Computed values

DFT (PBE) run on ordered SnS0.5Se0.5 (P4/mmm), uniaxial strain ∥ [100]: +1.6%, transverse dimensions constant (remark: without LO-TO splitting) finished: maximum zone-center phonon frequency (no LO-TO splitting) = 92 1/cm